Compound & Case & Method & Remark & Work function (3.6 per nm²) [eV] & Mean Bader charge per adsorbate (3.6 per nm²) [e] & Work function (4.5 per nm²) [eV] & Mean Bader charge per adsorbate (4.5 per nm²) [e] & Work function (5.3 per nm²) [eV] & Mean Bader charge per adsorbate (5.3 per nm²) [e] \\
\hline
an adlayer of SiH3 on Mo(110) & 1.12 nm² cell & rev-vdW-DF2 & at best metastable in rev-vdW-DF2 & 4.52 & -0.45 & 4.51 & -0.44 & 4.50 & -0.42 \\